{"compound": "one Ti atom on a free-standing trigonal-prismatic (1H) MoTe2 monolayer missing one Te atom from its upper face", "system": "at the transition state for passing through", "method": "r2SCAN+rVV10", "height above the sheet's mid-plane [Å]": -3.21, "Bader charge of Ti [e]": 1.04, "Hirshfeld moment of Ti [μB]": 2.04, "net spin moment [μB]": 0.0, "shortest Ti-Te distance [Å]": 2.68, "shortest Ti-Mo distance [Å]": 3.07}
{"compound": "one Cd atom on free-standing monolayer 1H-TaS2 with O in place of one S of the upper face", "system": "at the transition state for passing through", "method": "rev-vdW-DF2", "height above the sheet's mid-plane [Å]": 2.17, "Bader charge of Cd [e]": 0.93, "Hirshfeld moment of Cd [μB]": 0.00, "net spin moment [μB]": 0.0, "shortest Cd-O distance [Å]": 2.09, "shortest Cd-S distance [Å]": 2.53}
{"compound": "one rhenium atom on free-standing monolayer 1H-WSe2 with oxygen in place of one selenium of the upper face", "system": "where it lands from above", "method": "r2SCAN+rVV10", "remark": "this method missed its lab check", "height above the sheet's mid-plane [Å]": 1.65}
{"compound": "one gallium atom on free-standing monolayer 1H-WSe2 with oxygen in place of one selenium of the upper face", "system": "where it lands from below", "method": "r2SCAN+rVV10", "remark": "this method missed its lab check", "height above the sheet's mid-plane [Å]": -3.58}
{"compound": "one lead atom on free-standing monolayer 1H-MoTe2 with oxygen in place of one tellurium of the upper face", "system": "where it lands from below", "method": "r2SCAN+rVV10", "remark": "this method missed its lab check", "height above the sheet's mid-plane [Å]": -4.61}
{"compound": "Sr/1T-PtS2 monolayer with one upper-face S monovacancy (one Sr atom, no substrate)", "system": "where it lands from above", "method": "r2SCAN+rVV10", "remark": "this method missed its lab check", "height above the sheet's mid-plane [Å]": 2.25}
{"compound": "single Ca atom on free-standing monolayer 1H-WSe2 with a V_WSe3 vacancy complex (one W and three neighbouring Se, cut from the upper face)", "system": "where it lands from below", "method": "r2SCAN+rVV10", "remark": "this method missed its lab check", "height above the sheet's mid-plane [Å]": -2.34}
{"compound": "one C atom on free-standing monolayer h-BN with a Stone–Wales defect", "system": "the relaxed defect's two sides differ, and one is called the upper, at the transition state for passing through", "method": "r2SCAN+rVV10", "remark": "bonds of the sheet break open; the atom heals the defect", "height above the sheet's mid-plane [Å]": -1.19, "Bader charge of C [e]": -0.22, "magnetic moment in the PAW sphere of C [μB]": 0.71, "shortest distance from the guest C to the sheet's N [Å]": 1.34, "shortest distance from the guest C to the sheet's B [Å]": 1.47, "largest displacement of an atom of the sheet [Å]": 1.13}
{"compound": "Sc adatom on a free-standing h-BN monolayer with a 21.8° 5-7 grain boundary with N-N bonds", "system": "where it lands from below", "method": "r2SCAN+rVV10", "remark": "this method missed its lab check", "height above the sheet's mid-plane [Å]": -2.01}
{"compound": "one Kr atom on free-standing monolayer h-BN with a triangular 16-atom hole (ten B and six N) whose 12 rim atoms are replaced by O", "system": "the relaxed defect's two sides differ, and one is called the upper, in its physisorption well on the upper side", "method": "r2SCAN+rVV10", "height above the sheet's mid-plane [Å]": 2.55, "lateral distance from the defect's centre [Å]": 3.00, "Bader charge of Kr [e]": 0.00, "shortest distance from the guest Kr to the sheet's O [Å]": 3.55, "shortest distance from the guest Kr to the sheet's B [Å]": 3.82, "largest displacement of an atom of the sheet [Å]": 0.07}
{"compound": "Pb/1T-SnS2 monolayer with one upper-face S monovacancy (one Pb atom, no substrate)", "system": "where it lands from above", "method": "r2SCAN+rVV10", "remark": "this method missed its lab check", "height above the sheet's mid-plane [Å]": 2.63}
{"compound": "one He atom on free-standing monolayer 1H-WS2 with a vacancy of one W and three of its S neighbours (cut from the upper face)", "system": "at the transition state for passing through", "method": "r2SCAN+rVV10", "remark": "the defect has reconstructed, with an atom moved to another site", "height above the sheet's mid-plane [Å]": -0.40, "lateral distance from the defect's centre [Å]": 0.24, "Bader charge of He [e]": -0.06, "shortest distance from the guest He to the sheet's S [Å]": 2.31, "shortest distance from the guest He to the sheet's W [Å]": 3.06, "widening of the opening (mean in-plane move of the nearest S atoms away from the guest) [Å]": 0.27}